Relaxed structures from a DFT study of P on C's site at the threading edge (a-type) dislocation in SiC (P63mc)

They can include metastable forms and reference structures, such as a clean host or a free molecule. Learned potentials proposed many of the starting structures, and made any amorphous part.

The defect in the dipole's cell (C239PSi240, charge +1), relaxed in r2SCAN:
480
Lattice="13.9724 -16.1839 0.0157 16.7774 16.1839 -0.0009 0 0 10.0766" pbc="T T T"
Si 10.413 -11.242 0.012
Si 19.757 -5.745 0.012
Si 3.01 -3.267 0.007
Si 8.904 -3.33 0.007
Si 24.588 -3.063 0.021
Si 21.35 -2.933 0.013
Si 26.512 -0.411 0.02
Si 29.601 -0.44 0.015
Si 23.354 -0.312 0.037
Si 19.113 -0.25 0.012
Si 4.046 2.111 0.011
Si 7.646 2.098 0.02
Si 25.454 2.303 0.018
Si 28.484 2.253 0.014
Si 22.542 2.518 0.028
Si 21.185 5.207 0.01
Si 16.815 13.048 0.003
Si 13.753 13.076 0.002
Si 4.808 -0.77 0.076
Si 7.112 -0.801 0.11
C 5.96 -3.471 1.849
C 16.805 2.437 1.836
C 14.838 -13.964 1.903
C 10.417 -11.258 1.897
C 13.489 -11.276 1.901
C 16.624 -11.31 1.909
C 8.996 -8.597 1.886
C 12.034 -8.609 1.894
C 15.115 -8.588 1.901
C 18.234 -8.563 1.907
C 21.333 -8.546 1.909
C 7.486 -6.008 1.877
C 10.504 -5.966 1.887
C 13.53 -5.907 1.893
C 16.621 -5.842 1.896
C 22.919 -5.795 1.904
C 19.764 -5.726 1.914
C 8.909 -3.366 1.883
C 3.025 -3.261 1.888
C 11.851 -3.225 1.893
C 14.882 -3.164 1.892
C 24.632 -3.092 1.919
C 18.017 -3.033 1.896
C 21.453 -3.017 1.906
C 7.297 -0.759 1.935
C 4.678 -0.678 1.926
C 1.839 -0.49 1.876
C 10.026 -0.545 1.881
C 12.948 -0.455 1.878
C 15.922 -0.385 1.86
C 26.552 -0.418 1.905
C 29.598 -0.443 1.901
C 23.473 -0.34 1.915
C 18.804 -0.069 1.872
C 4.101 2.101 1.897
C 7.501 2.057 1.902
C 10.771 2.212 1.887
C 28.501 2.248 1.901
C 13.87 2.299 1.871
C 25.464 2.293 1.901
C 22.552 2.476 1.936
C 19.714 2.629 1.884
C 5.817 4.816 1.893
C 8.976 4.883 1.898
C 12.103 4.969 1.885
C 15.147 5.049 1.872
C 24.189 5.025 1.883
C 18.14 5.133 1.864
C 21.182 5.152 1.879
C 10.476 7.657 1.89
C 13.563 7.699 1.884
C 16.607 7.728 1.878
C 19.65 7.701 1.879
C 22.727 7.654 1.88
C 21.203 10.22 1.875
C 18.179 10.335 1.883
C 12.063 10.379 1.89
C 15.141 10.38 1.885
C 16.822 13.034 1.889
C 13.773 13.061 1.892
Si 13.205 -14.86 2.531
Si 11.914 -12.164 2.531
Si 15.014 -12.182 2.526
Si 10.497 -9.495 2.528
Si 13.564 -9.495 2.528
Si 16.67 -9.491 2.527
Si 19.788 -9.51 2.526
Si 9.001 -6.859 2.524
Si 5.951 -6.811 2.523
Si 12.029 -6.84 2.525
Si 15.095 -6.785 2.524
Si 18.217 -6.711 2.528
Si 21.332 -6.69 2.533
Si 7.456 -4.291 2.515
Si 4.452 -4.244 2.516
Si 10.421 -4.214 2.521
Si 13.408 -4.122 2.521
Si 16.508 -4.036 2.521
Si 23 -3.999 2.547
Si 26.155 -4.017 2.541
Si 5.978 -1.769 2.511
Si 8.724 -1.622 2.519
Si 3.194 -1.499 2.535
Si 11.556 -1.439 2.515
Si 14.517 -1.376 2.504
Si 17.522 -1.262 2.493
Si 24.956 -1.31 2.548
Si 28.021 -1.348 2.538
Si 5.706 0.98 2.471
Si 9.278 1.174 2.501
Si 2.367 1.258 2.507
Si 12.428 1.318 2.503
Si 15.448 1.395 2.494
Si 23.908 1.419 2.546
Si 26.914 1.351 2.534
Si 18.316 1.644 2.47
Si 4.206 3.916 2.502
Si 7.417 3.894 2.499
Si 10.59 4.015 2.506
Si 13.676 4.09 2.505
Si 25.641 4.066 2.53
Si 16.678 4.191 2.499
Si 22.654 4.246 2.528
Si 19.663 4.344 2.509
Si 8.93 6.717 2.515
Si 12.038 6.77 2.513
Si 15.096 6.819 2.512
Si 24.233 6.767 2.525
Si 18.121 6.864 2.514
Si 21.183 6.869 2.523
Si 19.666 9.427 2.521
Si 10.494 9.47 2.519
Si 13.592 9.483 2.517
Si 16.641 9.48 2.519
Si 15.265 12.149 2.521
Si 18.272 12.085 2.522
Si 17.07 14.809 2.519
Si 19.746 -3.851 2.55
Si 22.019 -1.358 2.687
Si 21.068 1.826 2.785
P 20.194 -0.242 3.021
C 5.957 -1.859 4.327
C 13.242 -14.863 4.431
C 11.931 -12.171 4.426
C 15.03 -12.185 4.426
C 10.501 -9.506 4.419
C 13.571 -9.501 4.423
C 16.676 -9.493 4.429
C 19.791 -9.522 4.434
C 9.001 -6.873 4.408
C 12.027 -6.853 4.416
C 5.947 -6.82 4.403
C 15.091 -6.792 4.424
C 18.219 -6.712 4.434
C 21.33 -6.692 4.439
C 4.445 -4.273 4.387
C 7.456 -4.323 4.391
C 10.416 -4.241 4.403
C 13.386 -4.136 4.415
C 16.488 -4.042 4.424
C 26.174 -4.02 4.44
C 19.738 -3.81 4.45
C 8.751 -1.699 4.399
C 3.237 -1.521 4.409
C 11.518 -1.466 4.409
C 14.48 -1.395 4.401
C 28.08 -1.355 4.432
C 17.509 -1.281 4.384
C 25.028 -1.297 4.438
C 5.653 1.06 4.415
C 9.262 1.176 4.418
C 2.401 1.263 4.418
C 12.398 1.308 4.409
C 26.932 1.347 4.429
C 15.455 1.378 4.397
C 23.864 1.415 4.428
C 18.411 1.603 4.381
C 4.21 3.926 4.412
C 7.411 3.868 4.413
C 10.582 4.005 4.41
C 13.671 4.072 4.404
C 25.646 4.058 4.425
C 16.689 4.163 4.397
C 22.649 4.245 4.407
C 19.681 4.326 4.389
C 8.925 6.705 4.417
C 12.038 6.758 4.413
C 15.101 6.802 4.406
C 18.125 6.848 4.399
C 24.232 6.76 4.412
C 21.18 6.869 4.401
C 19.663 9.416 4.398
C 10.498 9.463 4.423
C 13.602 9.473 4.414
C 16.65 9.469 4.406
C 15.29 12.139 4.412
C 18.29 12.075 4.401
C 17.123 14.794 4.414
C 22.999 -3.995 4.457
C 22.076 -1.294 4.497
Si 18.817 -0.137 4.936
Si 13.506 -11.283 5.048
Si 16.632 -11.314 5.042
Si 9.001 -8.601 5.048
Si 12.039 -8.617 5.046
Si 15.117 -8.595 5.044
Si 18.236 -8.573 5.046
Si 21.332 -8.556 5.048
Si 7.483 -6.022 5.044
Si 10.498 -5.981 5.044
Si 13.519 -5.918 5.042
Si 16.611 -5.852 5.044
Si 19.766 -5.73 5.047
Si 5.955 -3.515 5.046
Si 8.897 -3.419 5.047
Si 3.05 -3.274 5.036
Si 11.819 -3.242 5.039
Si 14.844 -3.175 5.034
Si 17.987 -3.055 5.038
Si 4.793 -0.695 5.002
Si 12.889 -0.473 5.039
Si 15.876 -0.403 5.028
Si 7.494 2.017 5.037
Si 4.102 2.115 5.024
Si 10.753 2.207 5.032
Si 13.856 2.284 5.029
Si 16.841 2.414 5.041
Si 22.56 2.537 5.049
Si 19.788 2.631 5.022
Si 5.817 4.804 5.03
Si 8.968 4.861 5.025
Si 12.095 4.957 5.028
Si 15.145 5.032 5.03
Si 18.141 5.123 5.04
Si 21.179 5.171 5.048
Si 10.477 7.648 5.033
Si 13.566 7.689 5.034
Si 16.61 7.72 5.035
Si 19.647 7.703 5.039
Si 22.725 7.656 5.045
Si 21.199 10.211 5.041
Si 18.187 10.333 5.037
Si 12.075 10.374 5.039
Si 15.155 10.373 5.038
Si 16.855 13.027 5.038
Si 13.808 13.056 5.039
Si 14.868 -13.968 5.05
Si 10.436 -11.263 5.052
Si 22.922 -5.794 5.058
Si 24.655 -3.084 5.052
Si 21.486 -2.938 5.094
Si 7.268 -1.02 5.097
Si 9.956 -0.562 5.06
Si 1.917 -0.499 5.059
Si 29.665 -0.452 5.059
Si 23.536 -0.382 5.075
Si 26.621 -0.429 5.059
Si 28.532 2.242 5.054
Si 25.48 2.295 5.063
Si 24.204 5.033 5.058
C 18.976 -0.317 6.811
C 14.859 -13.965 6.944
C 10.431 -11.251 6.937
C 13.498 -11.272 6.937
C 16.624 -11.307 6.937
C 9.002 -8.581 6.927
C 12.036 -8.599 6.933
C 15.114 -8.586 6.937
C 18.235 -8.576 6.944
C 21.334 -8.553 6.946
C 7.486 -5.995 6.917
C 10.494 -5.948 6.925
C 13.521 -5.899 6.932
C 16.616 -5.847 6.94
C 19.757 -5.742 6.947
C 5.955 -3.495 6.907
C 3.042 -3.275 6.905
C 8.871 -3.349 6.913
C 11.814 -3.22 6.922
C 14.86 -3.165 6.925
C 18.006 -3.065 6.937
C 5.133 -0.78 6.876
C 6.772 -0.806 6.888
C 2.038 -0.505 6.941
C 9.803 -0.549 6.937
C 12.866 -0.466 6.924
C 15.905 -0.413 6.91
C 29.685 -0.449 6.947
C 4.104 2.116 6.927
C 7.584 2.09 6.934
C 10.797 2.227 6.927
C 28.53 2.246 6.942
C 13.884 2.291 6.917
C 25.5 2.296 6.945
C 16.883 2.365 6.915
C 22.599 2.536 6.896
C 19.782 2.572 6.876
C 5.828 4.796 6.932
C 8.995 4.897 6.92
C 12.114 4.98 6.92
C 15.17 5.033 6.915
C 24.198 5.05 6.934
C 18.165 5.118 6.914
C 21.182 5.183 6.912
C 10.475 7.673 6.929
C 13.571 7.702 6.923
C 16.617 7.728 6.918
C 19.647 7.718 6.913
C 22.725 7.677 6.919
C 21.198 10.229 6.913
C 18.184 10.343 6.916
C 12.06 10.392 6.932
C 15.15 10.385 6.924
C 16.85 13.036 6.921
C 13.785 13.065 6.928
C 22.889 -5.753 6.958
C 24.608 -3.07 6.952
C 21.33 -2.896 6.987
C 26.613 -0.42 6.95
C 23.581 -0.34 6.953
Si 4.581 -2.488 7.546
Si 19.533 -2.081 7.538
Si 17.305 0.585 7.522
Si 20.129 0.873 7.53
Si 12.279 3.191 7.55
Si 15.321 3.258 7.547
Si 18.264 3.386 7.541
Si 16.517 -13.109 7.571
Si 13.35 -13.049 7.571
Si 11.986 -10.37 7.569
Si 15.079 -10.389 7.567
Si 18.226 -10.431 7.567
Si 8.963 -10.314 7.573
Si 7.492 -7.706 7.566
Si 10.521 -7.703 7.566
Si 13.566 -7.691 7.564
Si 16.662 -7.671 7.564
Si 19.778 -7.614 7.567
Si 5.959 -5.176 7.564
Si 8.965 -5.093 7.567
Si 11.968 -5.005 7.561
Si 15.024 -4.966 7.559
Si 18.138 -4.887 7.559
Si 24.494 -4.873 7.571
Si 21.321 -4.79 7.577
Si 7.343 -2.543 7.569
Si 10.246 -2.329 7.561
Si 13.254 -2.257 7.555
Si 16.329 -2.202 7.551
Si 26.262 -2.196 7.574
Si 23.089 -2.093 7.583
Si 3.757 0.344 7.567
Si 8.087 0.339 7.584
Si 0.563 0.447 7.564
Si 11.229 0.452 7.562
Si 14.289 0.513 7.551
Si 25.171 0.526 7.59
Si 28.215 0.476 7.578
Si 22.343 0.826 7.563
Si 5.836 2.928 7.568
Si 9.124 3.091 7.553
Si 27.064 3.17 7.575
Si 24.119 3.319 7.571
Si 21.198 3.496 7.576
Si 7.387 5.771 7.552
Si 10.522 5.856 7.551
Si 13.614 5.917 7.55
Si 16.64 5.979 7.554
Si 19.657 6.009 7.563
Si 22.717 5.97 7.571
Si 21.19 8.521 7.562
Si 8.908 8.584 7.556
Si 12.023 8.593 7.554
Si 15.098 8.616 7.555
Si 18.141 8.603 7.557
Si 19.729 11.167 7.557
Si 13.637 11.286 7.556
Si 16.705 11.269 7.556
Si 18.426 13.907 7.557
Si 15.385 13.962 7.558
C 7.493 -7.694 9.445
C 5.963 -5.148 9.435
C 8.981 -5.077 9.449
C 4.524 -2.475 9.429
C 7.401 -2.502 9.434
C 3.567 0.371 9.435
C 8.285 0.377 9.439
C 11.339 0.475 9.443
C 14.38 0.534 9.438
C 17.437 0.601 9.414
C 20.398 0.891 9.442
C 12.319 3.207 9.447
C 15.359 3.277 9.427
C 18.304 3.388 9.418
C 21.199 3.532 9.436
C 13.627 5.928 9.444
C 16.653 5.983 9.436
C 19.662 6.019 9.438
C 22.718 5.98 9.443
C 21.195 8.528 9.442
C 15.096 8.622 9.447
C 18.138 8.607 9.443
C 19.716 11.17 9.446
C 16.688 11.277 9.45
C 18.375 13.917 9.447
C 14.435 -15.723 9.462
C 16.487 -13.1 9.474
C 13.31 -13.04 9.467
C 11.968 -10.363 9.462
C 15.066 -10.382 9.468
C 18.225 -10.431 9.474
C 8.945 -10.313 9.453
C 10.52 -7.697 9.454
C 13.565 -7.681 9.461
C 16.665 -7.663 9.467
C 19.777 -7.602 9.475
C 11.984 -4.988 9.456
C 15.041 -4.951 9.458
C 18.151 -4.871 9.465
C 24.481 -4.865 9.474
C 21.32 -4.789 9.48
C 10.298 -2.304 9.45
C 13.307 -2.238 9.452
C 16.378 -2.183 9.453
C 26.213 -2.189 9.475
C 23.037 -2.095 9.487
C 19.571 -2.049 9.485
C 25.034 0.544 9.481
C 28.128 0.488 9.468
C 22.034 0.847 9.456
C 5.84 2.886 9.466
C 9.157 3.107 9.461
C 27.02 3.179 9.463
C 24.071 3.311 9.456
C 7.389 5.773 9.459
C 10.533 5.866 9.454
C 8.908 8.589 9.458
C 12.021 8.601 9.453
C 13.619 11.294 9.453
C 15.335 13.97 9.452
Si 16.918 2.385 10.033
Si 14.811 -13.961 10.089
Si 13.479 -11.265 10.088
Si 16.608 -11.302 10.088
Si 8.996 -8.572 10.085
Si 12.032 -8.591 10.084
Si 15.11 -8.579 10.083
Si 18.233 -8.572 10.085
Si 21.334 -8.547 10.087
Si 7.487 -5.972 10.082
Si 10.503 -5.939 10.082
Si 13.531 -5.887 10.079
Si 16.624 -5.837 10.077
Si 22.893 -5.755 10.085
Si 5.955 -3.431 10.064
Si 11.85 -3.2 10.081
Si 14.893 -3.149 10.075
Si 18.034 -3.051 10.074
Si 1.907 -0.494 10.07
Si 9.942 -0.524 10.079
Si 12.95 -0.446 10.071
Si 15.994 -0.389 10.051
Si 10.846 2.24 10.073
Si 13.926 2.309 10.061
Si 19.819 2.573 10.078
Si 5.827 4.795 10.07
Si 9.008 4.91 10.075
Si 12.129 4.993 10.069
Si 15.18 5.05 10.063
Si 18.179 5.129 10.064
Si 24.181 5.052 10.083
Si 10.48 7.68 10.071
Si 13.571 7.713 10.071
Si 16.617 7.736 10.073
Si 19.651 7.734 10.079
Si 22.729 7.691 10.082
Si 18.173 10.349 10.078
Si 21.203 10.251 10.079
Si 12.051 10.4 10.074
Si 15.137 10.395 10.075

The defect in the dipole's cell (C239PSi240, charge +1), relaxed in r2SCAN:
480
Lattice="13.9724 -16.1839 0.0157 16.7774 16.1839 -0.0009 0 0 10.0766" pbc="T T T"
Si 21.331 -8.525 0.016
Si 19.736 -5.726 0.019
Si 22.878 -5.711 0.017
Si 3.003 -3.279 0.005
Si 8.891 -3.328 0.01
Si 11.836 -3.196 0.01
Si 14.875 -3.145 0.011
Si 18.006 -3.049 0.013
Si 9.931 -0.517 0.007
Si 12.941 -0.442 0.008
Si 15.995 -0.386 0.013
Si 26.527 -0.397 0.019
Si 23.389 -0.273 0.018
Si 4.059 2.111 0.014
Si 7.651 2.107 0.026
Si 10.848 2.25 0.004
Si 9.012 4.925 0.004
Si 16.813 13.04 0.001
Si 13.753 13.078 -0.001
Si 4.795 -0.779 0.079
Si 7.096 -0.798 0.111
Si 19.119 -0.264 0.086
C 5.947 -3.482 1.848
C 19.754 2.522 1.835
C 22.629 2.5 1.848
C 14.863 -13.965 1.9
C 13.507 -11.272 1.898
C 16.639 -11.308 1.91
C 10.445 -11.243 1.886
C 9 -8.594 1.881
C 12.04 -8.601 1.892
C 15.116 -8.587 1.902
C 18.234 -8.551 1.91
C 21.33 -8.512 1.914
C 7.477 -6.015 1.875
C 10.494 -5.959 1.887
C 13.519 -5.904 1.897
C 16.602 -5.845 1.903
C 19.749 -5.688 1.918
C 22.875 -5.687 1.918
C 8.888 -3.355 1.887
C 3.014 -3.277 1.886
C 11.832 -3.22 1.898
C 14.859 -3.168 1.902
C 17.975 -3.059 1.911
C 24.614 -3.055 1.91
C 21.342 -2.788 1.898
C 4.661 -0.693 1.927
C 7.262 -0.743 1.944
C 1.835 -0.497 1.876
C 10.008 -0.535 1.886
C 12.937 -0.453 1.892
C 15.922 -0.402 1.896
C 26.563 -0.406 1.905
C 29.604 -0.444 1.899
C 23.522 -0.288 1.901
C 18.861 -0.184 1.9
C 4.125 2.093 1.898
C 7.519 2.069 1.907
C 10.778 2.226 1.896
C 13.877 2.299 1.885
C 25.534 2.325 1.874
C 28.539 2.256 1.892
C 16.856 2.383 1.865
C 5.827 4.828 1.896
C 8.98 4.905 1.904
C 12.103 4.987 1.893
C 15.164 5.03 1.881
C 24.207 5.029 1.872
C 18.173 5.076 1.87
C 21.188 5.114 1.867
C 22.722 7.636 1.873
C 10.462 7.703 1.897
C 13.564 7.701 1.887
C 16.617 7.7 1.88
C 19.652 7.674 1.873
C 21.195 10.203 1.872
C 18.175 10.316 1.88
C 12.052 10.4 1.889
C 15.138 10.37 1.885
C 16.816 13.024 1.887
C 13.765 13.063 1.89
Si 21.664 -0.791 2.325
Si 21.174 1.55 2.429
Si 13.233 -14.859 2.526
Si 11.936 -12.155 2.524
Si 15.031 -12.181 2.524
Si 10.505 -9.485 2.522
Si 13.567 -9.491 2.527
Si 16.672 -9.488 2.528
Si 19.79 -9.495 2.528
Si 8.994 -6.86 2.522
Si 5.942 -6.83 2.518
Si 12.02 -6.834 2.525
Si 15.081 -6.788 2.528
Si 18.201 -6.698 2.528
Si 21.314 -6.643 2.53
Si 4.441 -4.263 2.514
Si 7.443 -4.299 2.516
Si 10.402 -4.207 2.524
Si 13.387 -4.12 2.527
Si 16.474 -4.041 2.528
Si 26.134 -3.997 2.532
Si 19.684 -3.788 2.526
Si 22.926 -3.819 2.521
Si 5.957 -1.786 2.512
Si 8.702 -1.606 2.525
Si 3.183 -1.517 2.533
Si 11.541 -1.434 2.523
Si 14.512 -1.379 2.519
Si 17.586 -1.269 2.513
Si 24.937 -1.281 2.522
Si 28.023 -1.345 2.529
Si 5.752 0.948 2.467
Si 9.29 1.194 2.507
Si 2.389 1.25 2.505
Si 12.433 1.325 2.515
Si 15.465 1.381 2.509
Si 26.958 1.366 2.523
Si 18.394 1.495 2.481
Si 23.985 1.478 2.498
Si 4.222 3.913 2.502
Si 7.427 3.905 2.503
Si 10.595 4.031 2.512
Si 13.682 4.091 2.513
Si 16.704 4.141 2.505
Si 25.671 4.089 2.515
Si 19.701 4.231 2.5
Si 22.67 4.214 2.504
Si 8.927 6.743 2.517
Si 12.032 6.792 2.517
Si 15.103 6.802 2.515
Si 18.137 6.815 2.512
Si 21.182 6.828 2.514
Si 24.236 6.761 2.515
Si 19.663 9.399 2.517
Si 10.466 9.534 2.516
Si 13.585 9.486 2.517
Si 16.641 9.456 2.517
Si 15.258 12.141 2.518
Si 18.264 12.066 2.52
Si 17.07 14.799 2.516
C 5.944 -1.874 4.329
C 21.199 1.502 4.338
C 13.279 -14.866 4.427
C 11.955 -12.165 4.42
C 15.047 -12.186 4.425
C 10.511 -9.494 4.413
C 13.574 -9.499 4.422
C 16.677 -9.493 4.431
C 19.791 -9.51 4.438
C 8.994 -6.877 4.404
C 5.938 -6.843 4.398
C 12.018 -6.848 4.416
C 15.076 -6.797 4.428
C 18.197 -6.716 4.437
C 21.312 -6.662 4.441
C 4.434 -4.292 4.386
C 7.444 -4.332 4.391
C 10.397 -4.236 4.406
C 13.365 -4.137 4.421
C 16.452 -4.057 4.433
C 26.141 -3.997 4.435
C 19.668 -3.833 4.448
C 22.908 -3.82 4.446
C 8.73 -1.687 4.403
C 3.225 -1.539 4.406
C 11.503 -1.463 4.417
C 14.468 -1.405 4.416
C 28.068 -1.359 4.425
C 17.518 -1.324 4.409
C 24.973 -1.291 4.42
C 5.681 1.044 4.416
C 9.26 1.187 4.424
C 2.423 1.254 4.417
C 12.381 1.312 4.42
C 15.414 1.365 4.413
C 27.004 1.358 4.419
C 18.342 1.511 4.395
C 24.051 1.49 4.4
C 4.224 3.923 4.413
C 7.416 3.879 4.418
C 10.579 4.017 4.417
C 13.662 4.076 4.413
C 16.688 4.127 4.403
C 25.688 4.082 4.41
C 19.701 4.198 4.384
C 22.669 4.19 4.385
C 8.919 6.727 4.421
C 24.233 6.748 4.401
C 12.023 6.784 4.417
C 15.096 6.792 4.409
C 18.134 6.797 4.397
C 21.177 6.814 4.392
C 16.645 9.446 4.405
C 19.658 9.385 4.395
C 10.461 9.528 4.423
C 13.585 9.481 4.415
C 15.277 12.131 4.41
C 18.279 12.055 4.399
C 17.118 14.782 4.411
P 21.348 -0.428 4.524
Si 14.895 -13.971 5.049
Si 13.522 -11.279 5.045
Si 16.644 -11.317 5.042
Si 10.46 -11.247 5.044
Si 8.998 -8.606 5.041
Si 12.041 -8.61 5.044
Si 15.114 -8.596 5.046
Si 7.471 -6.035 5.041
Si 10.485 -5.979 5.043
Si 13.504 -5.916 5.046
Si 5.942 -3.528 5.047
Si 8.877 -3.415 5.049
Si 3.04 -3.293 5.034
Si 11.8 -3.239 5.044
Si 14.817 -3.178 5.047
Si 4.778 -0.714 5.003
Si 12.875 -0.469 5.05
Si 15.853 -0.402 5.048
Si 18.751 -0.166 5.045
Si 7.505 2.023 5.04
Si 4.123 2.105 5.023
Si 10.749 2.215 5.04
Si 28.58 2.249 5.049
Si 13.839 2.283 5.041
Si 16.818 2.37 5.046
Si 19.753 2.468 5.029
Si 22.641 2.464 5.023
Si 5.824 4.808 5.034
Si 8.97 4.874 5.03
Si 12.091 4.971 5.035
Si 15.152 5.016 5.035
Si 24.209 5.015 5.036
Si 18.168 5.056 5.03
Si 21.184 5.093 5.025
Si 22.716 7.625 5.035
Si 10.461 7.679 5.037
Si 13.564 7.692 5.036
Si 16.62 7.689 5.034
Si 19.651 7.663 5.033
Si 21.191 10.188 5.037
Si 18.185 10.308 5.034
Si 12.064 10.395 5.04
Si 15.152 10.361 5.036
Si 16.85 13.015 5.036
Si 13.801 13.058 5.037
Si 18.229 -8.577 5.05
Si 21.329 -8.545 5.053
Si 16.584 -5.857 5.052
Si 19.73 -5.764 5.058
Si 22.878 -5.742 5.061
Si 17.922 -3.069 5.062
Si 24.642 -3.044 5.063
Si 7.242 -1.006 5.095
Si 9.942 -0.556 5.066
Si 1.916 -0.508 5.058
Si 29.671 -0.451 5.056
Si 26.636 -0.401 5.053
Si 23.673 -0.188 5.09
Si 25.581 2.333 5.051
Si 21.277 -3.105 5.16
C 14.879 -13.965 6.943
C 13.512 -11.267 6.934
C 16.635 -11.305 6.938
C 10.45 -11.24 6.928
C 9.004 -8.58 6.92
C 12.04 -8.593 6.93
C 15.114 -8.585 6.939
C 18.232 -8.571 6.948
C 7.478 -6.002 6.915
C 10.486 -5.945 6.925
C 13.511 -5.897 6.935
C 16.6 -5.85 6.947
C 5.945 -3.502 6.907
C 3.035 -3.288 6.903
C 8.858 -3.347 6.915
C 11.799 -3.216 6.928
C 14.838 -3.166 6.937
C 5.123 -0.787 6.877
C 6.76 -0.807 6.892
C 2.039 -0.512 6.939
C 9.79 -0.543 6.944
C 12.851 -0.463 6.935
C 29.691 -0.451 6.942
C 15.885 -0.414 6.93
C 26.622 -0.412 6.939
C 18.913 -0.321 6.89
C 23.596 -0.314 6.94
C 4.117 2.115 6.927
C 7.585 2.096 6.937
C 10.792 2.236 6.935
C 13.873 2.295 6.931
C 25.544 2.315 6.932
C 28.56 2.253 6.937
C 16.869 2.352 6.925
C 19.762 2.542 6.89
C 22.641 2.533 6.883
C 5.834 4.805 6.935
C 8.995 4.911 6.926
C 12.11 4.992 6.927
C 15.169 5.026 6.922
C 18.172 5.094 6.906
C 24.212 5.051 6.911
C 21.188 5.156 6.891
C 10.467 7.697 6.931
C 13.568 7.706 6.926
C 16.619 7.712 6.916
C 19.649 7.696 6.908
C 22.723 7.662 6.91
C 21.193 10.214 6.91
C 18.181 10.327 6.913
C 12.052 10.405 6.932
C 15.147 10.379 6.923
C 16.847 13.027 6.919
C 13.782 13.067 6.925
C 21.331 -8.534 6.951
C 19.739 -5.735 6.955
C 22.872 -5.713 6.956
C 17.971 -3.076 6.951
C 24.602 -3.053 6.951
C 21.285 -2.863 6.992
Si 4.571 -2.497 7.546
Si 18.264 3.365 7.55
Si 21.202 3.466 7.542
Si 16.533 -13.108 7.571
Si 13.374 -13.043 7.569
Si 11.999 -10.362 7.565
Si 15.088 -10.387 7.567
Si 18.231 -10.428 7.571
Si 8.971 -10.312 7.561
Si 7.487 -7.716 7.56
Si 10.519 -7.701 7.563
Si 13.564 -7.687 7.566
Si 16.654 -7.67 7.57
Si 19.769 -7.611 7.576
Si 22.875 -7.58 7.577
Si 5.951 -5.186 7.562
Si 8.953 -5.093 7.566
Si 11.956 -5.001 7.564
Si 15.007 -4.964 7.568
Si 18.11 -4.888 7.574
Si 24.492 -4.855 7.574
Si 21.298 -4.79 7.6
Si 7.33 -2.543 7.57
Si 10.231 -2.325 7.566
Si 13.235 -2.252 7.565
Si 16.297 -2.197 7.571
Si 26.271 -2.183 7.573
Si 19.455 -2.063 7.578
Si 23.097 -2.066 7.575
Si 3.757 0.341 7.568
Si 8.076 0.34 7.588
Si 0.572 0.448 7.562
Si 11.218 0.458 7.571
Si 14.273 0.516 7.57
Si 28.233 0.487 7.574
Si 17.271 0.593 7.572
Si 25.205 0.561 7.587
Si 22.344 0.848 7.561
Si 20.107 0.861 7.562
Si 5.844 2.931 7.572
Si 9.125 3.099 7.56
Si 12.277 3.198 7.561
Si 27.097 3.186 7.569
Si 15.321 3.252 7.562
Si 24.143 3.326 7.553
Si 7.39 5.781 7.558
Si 10.522 5.87 7.556
Si 13.619 5.918 7.556
Si 16.652 5.96 7.553
Si 19.665 5.981 7.552
Si 22.718 5.95 7.554
Si 21.188 8.503 7.555
Si 12.024 8.603 7.557
Si 15.104 8.607 7.555
Si 18.145 8.583 7.553
Si 19.725 11.152 7.555
Si 13.639 11.286 7.556
Si 16.706 11.258 7.555
Si 18.423 13.898 7.555
Si 15.388 13.96 7.555
C 8.96 -10.308 9.442
C 7.49 -7.7 9.44
C 5.955 -5.155 9.433
C 8.972 -5.075 9.45
C 4.514 -2.482 9.427
C 7.388 -2.5 9.438
C 3.565 0.371 9.435
C 8.272 0.382 9.445
C 17.427 0.603 9.444
C 20.408 0.86 9.438
C 22.049 0.851 9.439
C 15.364 3.269 9.443
C 24.112 3.326 9.421
C 18.302 3.372 9.415
C 21.207 3.512 9.405
C 16.664 5.967 9.439
C 19.668 5.999 9.429
C 22.724 5.966 9.43
C 21.194 8.515 9.436
C 15.101 8.616 9.448
C 18.141 8.592 9.44
C 19.711 11.159 9.443
C 16.688 11.269 9.448
C 18.371 13.912 9.446
C 14.441 -15.722 9.46
C 16.503 -13.097 9.474
C 13.335 -13.034 9.463
C 11.986 -10.354 9.456
C 15.078 -10.378 9.468
C 18.233 -10.422 9.477
C 10.522 -7.692 9.451
C 13.568 -7.675 9.462
C 16.662 -7.66 9.47
C 19.772 -7.585 9.481
C 22.874 -7.558 9.481
C 11.975 -4.983 9.459
C 15.03 -4.948 9.465
C 18.132 -4.87 9.473
C 21.301 -4.75 9.494
C 24.475 -4.844 9.473
C 10.284 -2.299 9.455
C 13.292 -2.234 9.461
C 16.361 -2.182 9.469
C 26.214 -2.176 9.471
C 19.542 -2.057 9.484
C 23.027 -2.065 9.471
C 11.329 0.482 9.452
C 14.372 0.533 9.456
C 28.142 0.495 9.463
C 25.065 0.567 9.466
C 5.849 2.895 9.469
C 9.158 3.12 9.467
C 12.318 3.217 9.457
C 27.058 3.194 9.451
C 7.392 5.793 9.465
C 10.533 5.888 9.461
C 13.633 5.931 9.45
C 12.022 8.614 9.455
C 13.619 11.296 9.452
C 15.335 13.969 9.45
Si 14.83 -13.959 10.088
Si 13.493 -11.259 10.085
Si 16.618 -11.299 10.089
Si 10.432 -11.229 10.08
Si 8.998 -8.57 10.079
Si 12.036 -8.584 10.082
Si 15.11 -8.577 10.085
Si 18.23 -8.564 10.088
Si 7.479 -5.979 10.08
Si 10.495 -5.936 10.082
Si 13.521 -5.884 10.084
Si 16.608 -5.836 10.085
Si 5.945 -3.438 10.063
Si 24.578 -3.039 10.087
Si 21.292 -2.868 10.07
Si 1.908 -0.499 10.07
Si 29.609 -0.439 10.09
Si 13.93 2.31 10.076
Si 25.491 2.333 10.075
Si 28.511 2.263 10.084
Si 16.93 2.371 10.065
Si 19.82 2.549 10.052
Si 22.585 2.538 10.062
Si 5.834 4.805 10.074
Si 12.132 5.004 10.076
Si 15.19 5.04 10.072
Si 18.192 5.102 10.068
Si 24.197 5.055 10.072
Si 21.191 5.179 10.073
Si 10.476 7.705 10.076
Si 13.575 7.714 10.073
Si 16.624 7.718 10.073
Si 19.654 7.711 10.073
Si 22.728 7.675 10.074
Si 21.198 10.236 10.076
Si 18.172 10.333 10.075
Si 12.049 10.413 10.073
Si 15.139 10.387 10.074
